Calculated properties

Crystal & System & Functional & Remark & Result \\
\hline
bare Cu(111) surface & reaction HfCp(NMe2)3 → C11H22HfN3* + H* (by C-H scission; HfCp(NMe2)3 = (cyclopentadienyl)tris(dimethylamido)hafnium) at a full inhibitor layer of octylphosphonic acid (bound by OctPO3H2 → PC8H18O3* + ½ H2; 5.4 per nm²), less one molecule per cell,, 1.48 nm² cell, gas at 10 Pa & transition-state theory on r2SCAN+rVV10 & not checked against measurements; a surface atom is drawn up, over an unknown barrier; from a constrained structure, not a true saddle; its electronic state is in doubt; the reference layer relaxed to a lower form; with estimated vibrations & log₁₀ of the Arrhenius prefactor for the surface reaction starting from the adsorbed state, in s⁻¹, at 250 °C 12.7; decadic logarithm of the rate coefficient in s⁻¹ for reaction out of the adsorbed state at 250 °C -35.5 \\
bare Ru(0001) surface & reaction CoCp2 → C10H9Co* + H* (by C-H scission; CoCp2 = bis(cyclopentadienyl)cobalt) at a full inhibitor layer of bis(dimethylamino)dimethylsilane (bound by SiMe2(NMe2)2 → SiC6H17N2* + ½ H2; 1.9 per nm²), less one molecule per cell,, 1.57 nm² cell, gas at 10 Pa & transition-state theory on rev-vdW-DF2//r2SCAN+rVV10 & not checked against measurements; with estimated vibrations & Arrhenius activation energy referenced to the adsorbed state at 250 °C 0.15 eV; decadic logarithm of the rate coefficient in s⁻¹ for reaction out of the adsorbed state at 250 °C 11.6; log10 kr (reverse reaction, kr in s⁻¹) at 250 °C 5.9; base-10 logarithm of the reactive sticking coefficient, 250 °C 0.0 \\
amorphous Al2O3 with 7.2 OH per nm² & reaction O-H* + MoO2(acac)2 → O-MoO2(acac)* + Hacac (MoO2(acac)2 = bis(acetylacetonato)dioxomolybdenum) at a full inhibitor layer of acetylacetone (enol) (bound by Hacac + OH* → C5H7O2* + H2O; 3.6 per nm²), less one molecule per cell,, 1.11 nm² cell, gas at 10 Pa & transition-state theory on r2SCAN+rVV10 & not checked against measurements; from a constrained structure, not a true saddle; one patch of a glass that a learned potential made; the inhibitors move aside, over an unknown barrier; the slab has a lower form; the top may be a constrained point on the way into the layer; with estimated vibrations & log10 kr (reverse reaction, kr in s⁻¹) at 250 °C 6.8; base-10 logarithm of the reactive sticking coefficient, 250 °C -9.3 \\
a-HfO2 slab with 6.7 surface OH per nm² & reaction O-H* + HfCpCl3 → O-Hf(C5H5)Cl2* + HCl (HfCpCl3 = trichloro(cyclopentadienyl)hafnium) at a full inhibitor layer of bis(dimethylamino)dimethylsilane (bound by SiMe2(NMe2)2 + H* → SiC4H12N* + C2H7N; 1.7 per nm²), 1.19 nm² cell, gas at 10 Pa & transition-state theory on r2SCAN+rVV10 & not checked against measurements; from a constrained structure, not a true saddle; one patch of a glass that a learned potential made; the top may be a constrained point on the way into the layer; with estimated vibrations & Arrhenius activation energy referenced to the adsorbed state at 250 °C 0.24 eV; log₁₀ of the Arrhenius prefactor for the surface reaction starting from the adsorbed state, in s⁻¹, at 250 °C 12.0 \\